Calculated properties

Crystal  Space group  Case  Method  Remark  Result
reactant complex of the gas-phase abstraction Ni(tmeda)Cl2 + H → Ni(tmeda)Cl + HCl  -  doublet; tmeda: tetramethylethylenediamine  ωB97X-D3(BJ)  -  Ni-Cl bond length (bond that breaks during the reaction) 2.19 Å; Mayer bond order of the Ni–Cl bond broken in the reaction 0.85; d(H–Cl) for the bond formed by the reaction 2.40 Å; H-Cl Mayer bond order (bond formed by the reaction) 0.04
bixbyite In2O3  Ia-3  Fe on In's site, on the In site with 6 O neighbours at a mean 2.18 Å, net spin 3 μB at charge +2 and 4 μB at charge +1, in a metastable form at charge +1  HISS  -  mass-weighted displacement ΔQ between charge states +2 and +1 2.45 amu^½ Å; largest atomic displacement between the +2 and +1 charge states 0.26 Å
hydroxylated α-Al2O3(0001), with 15.3 bridging OH per nm²  -  reaction O-H* + O-ZrCl3* → (O)2ZrCl2* + HCl (later ligand exchange; following O-H* + ZrCl4 → O-ZrCl3* + HCl; the grafted Zr is bonded to one O and two OH of the surface), 1.37 nm² cell  r2SCAN+rVV10  this method missed its lab check on barriers; other bonds change too  forward activation energy 1.62 eV; ΔE‡_rev (referenced to an intermediate) 0.65 eV; effective energy barrier including the desorption step (largest climb from any state to any later state) 2.04 eV
aqueous cleavage of the Si-O bond of SiF2-O in the ring SiF2O(SiH2O)4 (a cluster model of SiO2) by OH⁻  -  3 extra explicit H2O, [etchant] = 1 M, associative pathway  ωB97M-V/SMD//B3LYP-D4  this method missed its lab check; no saddle was found, so a constrained structure stands in for it  electronic energy of the first transition state (Si–O bond formation with hydrogen transfer) with respect to the isolated reactants -31.3 kJ mol⁻¹
a-In–Ga–Zn–O with cation ratio In:Ga:Zn = 5:1:3  -  Ga atom (bonded to 4 O; 3.51 Å from the defect) at interstitial H (charge -1; as H on metal; nearest metals Zn at 1.7 Å, Ga at 1.7 Å, Zn at 2.8 Å, Zn at 2.9 Å and Ga at 3.1 Å)  r2SCAN meta-GGA  such values missed their lab check; a learned potential made the glass; usually not the lowest form at this charge; includes a lasting rearrangement of the glass  ⁷¹Ga quadrupolar coupling constant C_Q -11.6 MHz; EFG asymmetry parameter η 0.15
surface reaction Al(C₂H₅)(ads) + H(ads) → Al(ads) + C₂H₆(ads) on Al/Sc-terminated Al₃Sc(111)  -  -  harmonic transition-state theory on r2SCAN+rVV10//rev-vdW-DF2  the same calculation in rev-vdW-DF2 missed its lab check on barriers  log10 of the forward reaction rate per site in s⁻¹ at unit coverages and 200 °C -7.4; log10 of the forward reaction rate per site in s⁻¹ at unit coverages and 300 °C -3.8; log10 of the forward reaction rate per site in s⁻¹ at unit coverages and 400 °C -1.2; log10 of the backward rate constant in site⁻¹ s⁻¹ at 300 °C and unit coverages -2.0
Ru(0001) slab, initially bare, with O surface coverage of 23.8 atoms per square nanometre  -  reaction 1/2 O2(g) → O(surface), 0.76 nm² surface cell  RPBE//r2SCAN+rVV10  r2SCAN+rVV10 missed its lab check; a rebuilt layer, which a real surface needn't reach; r2SCAN+rVV10's magnetism here may be an artefact  average ΔE of reaction over the coverage range from zero to the present coverage -1.26 eV; avg. reaction energy, initial coverage 15.9 nm⁻², final coverage as stated -0.23 eV
a Ge dangling bond (backed by three Ge) near the interface of HfO2 on Ge(001)  -  0.7 Å into the Ge from interface 2, the lower (001) face of Ge against HfO2, total charge +1, reaction: Ge-H + H on an anion → bare Ge + H2  HISS  one path at one site in one model; the end was held apart, and is no minimum; the H2 is bound to the site; a doubtful saddle; no saddle lies above both ends; not checked against measurements  Ea,rev 0.00 eV